clean Rh(111), surface Rh atom (bonded to 9 Rh, and to Zn of the adsorbate; level with the adsorbate-free surface's top heavy atom; one of 3 alike) beside reacted ZnMe2 (split into CH3Zn (on Rh) and CH3 (on Rh)), coverage 1.01 per nm² | RPBE ΔSCF on r²SCAN+rVV10 geometries (remark: its lab check passed, but had no case like this; other products may be lower) | Rh 3d5/2 core-level binding energy (CLBE, Fermi-level reference, aligned to one measured peak): 306.80 eV | Rh 3d5/2 core-level shift with respect to the substrate line: -0.42 eV